Relaxed structures from a DFT study of RhCl3 adsorbed on Al/Rh-terminated RhAl(110) precovered with 7.9 CH3 per nm²

They can include metastable forms and reference structures, such as a clean host or a free molecule. Learned potentials proposed many of the starting structures, and made any amorphous part.

A slab (Al32C8Cl3H24Rh33), relaxed in rev-vdW-DF2 with the first 32 atoms held:
100
Lattice="10.3569 0 0 -3.4523 9.7646 0 0 0 25" pbc="T T F"
Rh 0.863 1.221 6
Al 3.452 1.221 6
Rh 6.042 1.221 6
Al 8.631 1.221 6
Al 0 3.662 6
Rh 2.589 3.662 6
Al 5.178 3.662 6
Rh 7.768 3.662 6
Rh -0.863 6.103 6
Al 1.726 6.103 6
Rh 4.315 6.103 6
Al 6.905 6.103 6
Al -1.726 8.544 6
Rh 0.863 8.544 6
Al 3.452 8.544 6
Rh 6.042 8.544 6
Al 0 0 8.114
Rh 2.589 0 8.114
Al 5.178 0 8.114
Rh 7.768 0 8.114
Rh -0.863 2.441 8.114
Al 1.726 2.441 8.114
Rh 4.315 2.441 8.114
Al 6.905 2.441 8.114
Al -1.726 4.882 8.114
Rh 0.863 4.882 8.114
Al 3.452 4.882 8.114
Rh 6.042 4.882 8.114
Rh -2.589 7.324 8.114
Al 0 7.324 8.114
Rh 2.589 7.324 8.114
Al 5.179 7.324 8.114
Rh 0.859 1.213 10.22
Al 3.443 1.219 10.235
Rh 6.022 1.232 10.185
Al 0.006 3.65 10.227
Rh 2.602 3.638 10.162
Rh 7.741 3.678 10.234
Rh -0.864 6.109 10.193
Al 1.748 6.11 10.195
Rh 4.33 6.092 10.23
Rh 0.867 8.556 10.162
Al 3.447 8.562 10.25
Al 8.615 1.239 10.267
Al 5.18 3.679 10.261
Al 6.903 6.109 10.292
Rh 6.053 8.522 10.251
Al -1.73 8.55 10.258
Rh 0.926 4.932 12.199
Rh 2.622 0.034 12.295
Rh 7.696 0.05 12.343
Rh -0.856 2.505 12.308
Rh 4.285 2.465 12.295
Al -1.703 4.894 12.273
Rh 2.558 7.346 12.301
Al 0.068 7.37 12.267
Al 6.772 9.749 12.317
Al 5.146 0.004 12.395
Al 1.76 2.456 12.449
Al 6.864 2.461 12.374
Al 3.407 4.856 12.358
Rh -2.449 7.262 12.407
Al 5.098 7.327 12.374
Rh 6.021 4.919 12.451
C 1.898 4.574 14.144
C -1.399 6.215 14.111
C 6.782 3.777 14.214
H -0.986 5.19 14.216
C 0.213 9.409 14.175
Rh 0.608 1.231 14.255
C 5.471 6.155 14.253
C 4.141 2.525 14.449
H 7.11 2.717 14.35
H 5.119 7.206 14.399
Cl -2.928 8.631 14.449
H 4.675 -0.001 14.467
C 7.667 0.234 14.511
H 1.87 3.553 14.542
H 2.869 4.988 14.472
H -0.56 6.819 14.491
C 2.444 7.427 14.457
H 0.171 8.383 14.549
H 7.614 4.336 14.642
Cl -0.667 3.046 14.733
H 1.16 5.164 14.697
H 2.992 0.246 14.791
H 8.372 0.998 14.846
H 4.995 1.958 14.846
H 3.222 2.077 14.831
H 4.717 5.556 14.781
H 6.398 6.124 14.825
H 1.509 7.002 14.834
H 6.673 0.497 14.906
H 4.192 3.54 14.852
H 5.931 3.868 14.882
H -2.19 6.299 14.864
H 3.256 6.838 14.887
H 2.541 8.434 14.851
H 4.514 9.045 14.96
Cl 1.396 1.186 16.469

A slab (Al32C8Cl3H24Rh33), relaxed in rev-vdW-DF2 with the first 32 atoms held:
100
Lattice="10.3569 0 0 -3.4523 9.7646 0 0 0 25" pbc="T T F"
Rh 0.863 1.221 6
Al 3.452 1.221 6
Rh 6.042 1.221 6
Al 8.631 1.221 6
Al 0 3.662 6
Rh 2.589 3.662 6
Al 5.178 3.662 6
Rh 7.768 3.662 6
Rh -0.863 6.103 6
Al 1.726 6.103 6
Rh 4.315 6.103 6
Al 6.905 6.103 6
Al -1.726 8.544 6
Rh 0.863 8.544 6
Al 3.452 8.544 6
Rh 6.042 8.544 6
Al 0 0 8.114
Rh 2.589 0 8.114
Al 5.178 0 8.114
Rh 7.768 0 8.114
Rh -0.863 2.441 8.114
Al 1.726 2.441 8.114
Rh 4.315 2.441 8.114
Al 6.905 2.441 8.114
Al -1.726 4.882 8.114
Rh 0.863 4.882 8.114
Al 3.452 4.882 8.114
Rh 6.042 4.882 8.114
Rh -2.589 7.324 8.114
Al 0 7.324 8.114
Rh 2.589 7.324 8.114
Al 5.179 7.324 8.114
Rh 0.864 1.206 10.162
Rh 6.043 1.218 10.238
Al 8.628 1.228 10.244
Al -0.004 3.648 10.234
Rh 2.569 3.672 10.168
Al 5.196 3.677 10.237
Rh 7.752 3.659 10.202
Rh -0.834 6.079 10.194
Rh 4.284 6.124 10.189
Al 6.913 6.109 10.222
Al -1.711 8.545 10.244
Rh 6.07 8.504 10.21
Rh 0.849 8.562 10.197
Al 3.488 1.222 10.277
Al 1.719 6.113 10.251
Al 3.435 8.573 10.279
Rh 6.127 4.951 12.223
Rh 2.562 0.049 12.337
Rh 7.801 0.055 12.268
Al 1.747 2.419 12.302
Rh -0.8 2.457 12.26
Rh 4.376 2.53 12.257
Al 8.644 4.834 12.328
Rh 0.881 4.866 12.302
Al 3.456 4.865 12.341
Rh 2.55 7.336 12.32
Rh -2.52 7.356 12.268
Al 5.122 7.322 12.427
Al 0.003 7.385 12.367
Al 6.87 9.762 12.381
Al 6.945 2.462 12.662
Al 5.205 0.052 13.077
C 3.85 3.546 14.182
C 5.777 6.267 14.182
C -1.518 6.994 14.169
C 5.328 9.559 14.238
H 3.607 4.61 14.413
H 6.125 5.238 14.407
C 2.29 0.252 14.471
H -0.446 7.048 14.468
C 2.61 7.264 14.475
H 6.406 9.514 14.502
H -1.824 6.004 14.569
H 3.025 3.007 14.664
H 4.781 3.382 14.731
Cl 0.919 4.81 14.689
H 4.809 6.364 14.69
H 6.492 6.923 14.683
H 4.926 8.643 14.685
H 1.271 0.052 14.824
H 8.386 0.662 14.771
Rh -1.153 3.908 14.83
H 2.972 6.296 14.838
H -2.019 7.748 14.787
H 2.587 1.233 14.853
H 0.193 1.716 14.927
H 1.613 7.387 14.909
H 3.249 8.053 14.876
H -0.509 9.27 14.927
Cl 7.118 2.886 14.979
C 5.285 0.336 15.073
H 4.826 1.294 15.349
H 6.327 0.353 15.416
H 1.317 9.315 15.641
C -0.244 2.311 15.731
H 9.342 1.774 16.293
H 0.522 2.716 16.401
Cl -1.515 4.786 16.952

A slab (Al32C8Cl3H24Rh33), relaxed in rev-vdW-DF2 with the first 32 atoms held:
100
Lattice="10.3569 0 0 -3.4523 9.7646 0 0 0 25" pbc="T T F"
Rh 0.863 1.221 6
Al 3.452 1.221 6
Rh 6.042 1.221 6
Al 8.631 1.221 6
Al 0 3.662 6
Rh 2.589 3.662 6
Al 5.178 3.662 6
Rh 7.768 3.662 6
Rh -0.863 6.103 6
Al 1.726 6.103 6
Rh 4.315 6.103 6
Al 6.905 6.103 6
Al -1.726 8.544 6
Rh 0.863 8.544 6
Al 3.452 8.544 6
Rh 6.042 8.544 6
Al 0 0 8.114
Rh 2.589 0 8.114
Al 5.178 0 8.114
Rh 7.768 0 8.114
Rh -0.863 2.441 8.114
Al 1.726 2.441 8.114
Rh 4.315 2.441 8.114
Al 6.905 2.441 8.114
Al -1.726 4.882 8.114
Rh 0.863 4.882 8.114
Al 3.452 4.882 8.114
Rh 6.042 4.882 8.114
Rh -2.589 7.324 8.114
Al 0 7.324 8.114
Rh 2.589 7.324 8.114
Al 5.179 7.324 8.114
Rh 0.869 1.201 10.177
Al 3.474 1.242 10.239
Al -0.015 3.647 10.236
Rh 7.784 3.641 10.235
Rh 2.559 3.675 10.159
Al 5.2 3.688 10.223
Rh -0.849 6.083 10.196
Al 1.716 6.092 10.22
Rh 4.294 6.119 10.177
Al 6.916 6.12 10.218
Rh 0.874 8.532 10.182
Al -1.704 8.561 10.231
Rh 6.06 1.216 10.253
Al 8.611 1.212 10.311
Rh 6.008 8.546 10.254
Al 3.452 8.551 10.288
Rh 4.371 2.559 12.232
Rh 6.115 4.963 12.203
Rh -2.524 7.431 12.231
Al 5.146 0.004 12.328
Al 10.33 0.018 12.347
Rh 2.652 0.1 12.317
Rh -0.787 2.439 12.34
Al 1.755 2.433 12.298
Rh 0.862 4.867 12.265
Al 3.445 4.862 12.342
Rh 2.546 7.234 12.306
Al 8.61 4.897 12.434
Al -0.023 7.359 12.374
Al 5.129 7.272 12.461
Rh 4.248 9.721 12.496
Al 6.982 2.532 12.633
C 6.131 0.21 14.189
C 0.245 1.899 14.205
C 3.792 3.541 14.167
C 5.787 6.177 14.198
C -1.497 7.274 14.15
H 5.515 1.112 14.296
C 5.408 9.287 14.339
H 0.468 0.835 14.358
H 3.698 4.616 14.429
H 6.109 5.144 14.427
H -0.42 7.231 14.443
H 6.471 8.982 14.406
H 2.038 9.119 14.428
C 3.012 0.265 14.458
H 1.193 2.401 14.475
C 2.623 7.043 14.458
H 2.911 3.089 14.637
Rh -1.327 3.911 14.635
H -1.878 6.331 14.56
H 4.692 3.25 14.719
Cl 0.733 4.867 14.665
H 4.832 6.304 14.722
H 6.535 6.81 14.68
H -1.89 8.122 14.716
H 3.51 1.19 14.757
H 3.378 7.726 14.849
H 8.746 0.456 14.898
H 2.828 6.05 14.866
H 1.651 7.329 14.883
H 4.886 8.489 14.876
H 0.149 9.194 14.852
H 2.04 0.226 14.963
H 6.862 0.256 14.991
Cl 7.013 2.856 14.971
H -0.421 2.13 15.075
Cl 8.537 5.036 16.617

A slab (Al32C8Cl3H24Rh33), relaxed in rev-vdW-DF2 with the first 32 atoms held:
100
Lattice="10.3569 0 0 -3.4523 9.7646 0 0 0 25" pbc="T T F"
Rh 0.863 1.221 6
Al 3.452 1.221 6
Rh 6.042 1.221 6
Al 8.631 1.221 6
Al 0 3.662 6
Rh 2.589 3.662 6
Al 5.178 3.662 6
Rh 7.768 3.662 6
Rh -0.863 6.103 6
Al 1.726 6.103 6
Rh 4.315 6.103 6
Al 6.905 6.103 6
Al -1.726 8.544 6
Rh 0.863 8.544 6
Al 3.452 8.544 6
Rh 6.042 8.544 6
Al 0 0 8.114
Rh 2.589 0 8.114
Al 5.178 0 8.114
Rh 7.768 0 8.114
Rh -0.863 2.441 8.114
Al 1.726 2.441 8.114
Rh 4.315 2.441 8.114
Al 6.905 2.441 8.114
Al -1.726 4.882 8.114
Rh 0.863 4.882 8.114
Al 3.452 4.882 8.114
Rh 6.042 4.882 8.114
Rh -2.589 7.324 8.114
Al 0 7.324 8.114
Rh 2.589 7.324 8.114
Al 5.179 7.324 8.114
Rh 0.882 1.198 10.172
Al 3.446 1.214 10.225
Rh 6.029 1.234 10.174
Al 8.654 1.25 10.223
Rh 7.781 3.642 10.201
Rh 2.559 3.679 10.242
Al 5.176 3.658 10.241
Rh -0.843 6.08 10.214
Rh 4.303 6.1 10.191
Al 6.927 6.08 10.244
Al -1.742 8.518 10.22
Rh 0.881 8.554 10.172
Al 3.463 8.579 10.237
Rh 6.004 8.559 10.225
Al 0.004 3.706 10.311
Al 1.733 6.121 10.275
Rh -2.554 7.254 12.224
Rh 2.673 7.418 12.25
Rh 7.801 0.154 12.295
Rh 4.28 2.379 12.309
Rh -0.771 2.499 12.286
Rh 6.093 4.844 12.281
Al -0.002 7.344 12.261
Rh -0.868 9.7 12.266
Al 5.151 0.028 12.388
Al 1.715 2.378 12.358
Al 6.865 2.449 12.354
Al 3.506 4.834 12.382
Al 5.207 7.219 12.367
Al -3.438 9.725 12.383
Rh 0.942 5.049 12.463
Al 8.507 4.669 13.261
C -0.018 6.276 14.134
C 7.467 1.351 14.186
C 0.352 2.204 14.189
C 2.344 4.867 14.234
H 7.055 2.384 14.334
H -1.085 6.461 14.338
H 0.465 7.253 14.32
H 1.439 2.269 14.422
H 3.334 4.386 14.37
C 5.807 5.168 14.397
Rh 4.544 8.284 14.415
C -0.792 9.483 14.415
C 4.29 2.265 14.465
Cl 6.846 8.352 14.454
H 0.068 1.231 14.616
Cl 2.263 8.454 14.562
H 8.443 1.409 14.674
H 4.797 5.448 14.708
H 2.408 5.84 14.732
H 6.789 0.757 14.802
H 4.872 1.416 14.84
H -0.097 3 14.783
H 1.702 4.193 14.811
H 6.454 5.963 14.766
H -1.103 8.492 14.753
H 0.202 9.677 14.816
H 1.978 0.443 14.868
H 3.279 2.153 14.87
H 4.733 3.174 14.873
H 6.09 4.242 14.902
H 0.354 5.678 14.964
C 8.508 4.437 15.299
H 7.912 3.583 15.652
H -0.844 4.308 15.724
H 8.09 5.328 15.793
Cl 4.57 7.381 16.56

A slab (Al32C8Cl3H24Rh33), relaxed in rev-vdW-DF2 with the first 32 atoms held:
100
Lattice="10.3569 0 0 -3.4523 9.7646 0 0 0 25" pbc="T T F"
Rh 0.863 1.221 6
Al 3.452 1.221 6
Rh 6.042 1.221 6
Al 8.631 1.221 6
Al 0 3.662 6
Rh 2.589 3.662 6
Al 5.178 3.662 6
Rh 7.768 3.662 6
Rh -0.863 6.103 6
Al 1.726 6.103 6
Rh 4.315 6.103 6
Al 6.905 6.103 6
Al -1.726 8.544 6
Rh 0.863 8.544 6
Al 3.452 8.544 6
Rh 6.042 8.544 6
Al 0 0 8.114
Rh 2.589 0 8.114
Al 5.178 0 8.114
Rh 7.768 0 8.114
Rh -0.863 2.441 8.114
Al 1.726 2.441 8.114
Rh 4.315 2.441 8.114
Al 6.905 2.441 8.114
Al -1.726 4.882 8.114
Rh 0.863 4.882 8.114
Al 3.452 4.882 8.114
Rh 6.042 4.882 8.114
Rh -2.589 7.324 8.114
Al 0 7.324 8.114
Rh 2.589 7.324 8.114
Al 5.179 7.324 8.114
Rh 0.834 1.24 10.194
Rh 6.072 1.195 10.187
Rh 2.613 3.644 10.199
Rh 7.736 3.677 10.184
Rh -0.849 6.098 10.189
Rh 4.29 6.118 10.195
Rh 6.068 8.526 10.188
Rh 0.838 8.565 10.193
Al 3.452 1.226 10.264
Al 8.628 1.218 10.265
Al 0.001 3.671 10.259
Al 5.167 3.655 10.26
Al 1.719 6.105 10.267
Al 6.895 6.11 10.268
Al 3.453 8.547 10.269
Al -1.731 8.553 10.273
Rh 7.769 0.007 12.325
Rh 4.306 2.439 12.303
Rh 0.837 4.907 12.303
Al 8.6 4.894 12.309
Rh -2.593 7.351 12.349
Al 5.159 0.026 12.393
Al 10.33 0.02 12.391
Rh 2.552 0.05 12.363
Al 6.873 2.442 12.357
Al 1.697 2.476 12.383
Rh 9.461 2.478 12.351
Al 3.403 4.896 12.391
Rh 5.977 4.894 12.356
Al 5.159 7.348 12.371
Al -0.022 7.354 12.379
Rh 2.546 7.356 12.362
C 5.089 1.844 14.292
C 1.706 4.318 14.263
C -2.081 7.085 14.445
C 4.967 9.344 14.384
C 2.294 0.309 14.51
C 9.168 2.768 14.472
C 5.744 4.985 14.499
C 2.293 7.491 14.52
H 5.037 0.791 14.628
H 6.073 2.203 14.643
H 1.72 3.261 14.59
H 2.676 4.729 14.604
H 8.214 5.966 14.577
H 9.376 0.009 14.724
H -1.336 3.864 14.714
H 4.955 8.295 14.724
H 6.615 4.314 14.787
H -1.101 7.395 14.833
H 7.623 0.105 14.931
H 2.447 1.335 14.862
H 8.335 2.192 14.886
H 4.333 2.385 14.878
H 0.937 4.812 14.877
H 5.834 6 14.89
H 3.137 6.923 14.94
H 1.364 7.037 14.888
H 2.361 8.517 14.902
H -2.127 9.721 14.885
H -0.274 2.492 15.017
H 4.871 4.506 14.96
H 7.493 7.587 15.026
H -0.375 9.446 14.957
Rh 7.898 4.867 16.063
Cl -0.477 5.218 17.084
Cl 7.319 3.059 17.279
Cl 6.759 6.353 17.314
